Q: What does mTASK give for YPdGa2 (Cmcm)?
A: The N(E) within ~0.4 eV of E_F is 0.333 states/eV per atom.

Task: estimate the rev-vdW-DF2 result for the (110) surface of Hf2MoPtSi2 (Pmc21) (10.1 Å film).
Answer: N(E) within ~0.2 eV of E_F 0.682 states/eV per atom

Q: What does r2SCAN+SOC give for the (100) surface of SrAuZnSi2 (I-4m2) (4.3 Å film) (remark: doubtful: it includes the strain energy of another functional's geometry)?
A: The surface energy per unit area is 0.95 J m⁻².

Task: estimate the SCAN result for BaPb2C2O6F2 (#166) (remark: doubtful: it includes the strain energy of another functional's geometry).
Answer: formation energy per atom -2.19 eV per atom

Task: estimate the DFT-HSE06 result for the (010) face of Sr5N2S2 (#12) (9.7 Å film).
Answer: calculated electronic band gap 1.48 eV

Task: estimate the DD-PBE0 result for a Zr-for-La substitution in potassium actinium lanthanum sulfide K2AcLaS4 (#10) (1 in 4).
Answer: calculated widest band gap in the vicinity of the Fermi level 2.692 eV, calculated gap between the highest occupied and lowest unoccupied levels 1.227 eV, M_tot per cell 1 μ_B and largest on-site spin moment 0.560 μ_B

Q: What does rev-vdW-DF2 give for Ni4TeSSe6 (#8)?
A: The N(E) within ~0.4 eV of E_F is 0.516 states/eV per atom and the mixing energy relative to Ni2TeSe3 and Ni2SSe3 in the C2/m structure is 8.850 meV atom⁻¹.

Q: What does DFT-PBEsol give for the (10-10) face of intermetallic NiAuSn6 (#148) (3.7 Å film)?
A: The E_vac − E_F is 4.39 eV.